Computed values

r2SCAN meta-GGA predicts that cubic niobium nitride (NbN) (Fm3̄m, #225) (under uniaxial strain perpendicular to (111), in-plane lattice parameters fixed) (remark: in r2SCAN the structure is unstable, or nearly so, even before it's strained) has a longitudinal elastic constant CL in the small-strain limit of 411 GPa.